First-principles data

compound & symmetry & functional & mixing energy relative to Sr$_2$ScRuO$_6$ and Ca$_2$ScRuO$_6$ in the R$\bar{3}$ structure [meV per atom] \\
\hline
SrCaScRuO$_6$ & R3, no. 146 & SevenNet-l3i5 (machine-learned potential) & 7.233 \\